{"compound": "the reaction Al(hfac)(CH3)2* → Al(CH3)2* + hfac* on Rh(100)", "system": "hfac: hexafluoroacetylacetonate", "method": "optB88-vdW//rev-vdW-DF2", "remark": "this method puts whole depositions too far uphill", "reaction energy at infinite separation of the adsorbed species [eV]": 0.70}
{"compound": "Al(CH3)F2(ads) → Al(CH3)F(ads) + F(ads) on Al-terminated Ni2Al3(10-11)", "method": "optB88-vdW//rev-vdW-DF2", "remark": "this method puts whole depositions too far uphill", "reaction energy at infinite separation of the adsorbed species [eV]": 0.47}
{"compound": "breakup of surface-bound HCOOH into adsorbed HCO and OH fragments on the (211) face of iridium already carrying 1.8 CH2CHCH2 per square nanometer", "system": "in-plane cell area 1.09 nm²", "method": "optB88-vdW//rev-vdW-DF2", "remark": "not checked against measurements", "reaction energy at infinite separation of the adsorbed species [eV]": -0.76}
{"compound": "reaction Hf(NH2)CpCl* → HfCpCl* + NH2* on Hf/N-terminated HfN(100)", "method": "RPBE//rev-vdW-DF2", "remark": "this method puts whole depositions too far uphill", "reaction energy at infinite separation of the adsorbed species [eV]": 0.57}
{"compound": "CH3OH* → CH3O* + H* on Cp-precovered Ru(10-15) (1.8 Cp/nm²)", "system": "in-plane cell area 1.69 nm²", "method": "optB88-vdW//rev-vdW-DF2", "remark": "not checked against measurements", "reaction energy at infinite separation of the adsorbed species [eV]": -0.88}
{"compound": "OH-covered a-SiO2 with 4.1 OH nm⁻²", "system": "reaction O-H* + O-B(OH)2* → (O)2B(OH)* + H2O (condensation; following O-H* + BCl3 → O-BCl2* + HCl and then O-BCl2* + H2O → O-BCl(OH)* + HCl and then O-BCl(OH)* + H2O → O-B(OH)2* + HCl; the grafted B is bonded to one O of the surface), A = 1.45 nm² per surface cell", "method": "HSE06-D3(BJ)//r2SCAN+rVV10", "remark": "not checked against measurements; one patch of a glass that a learned potential made", "ΔE to the non-interacting products (reaction energy) [eV]": 0.21, "best-site reaction energy, products separated [eV]": 0.07, "energy change of reaction up to the adsorbed products [eV]": -0.18, "desorption energy of the gas-phase product [eV]": 0.39}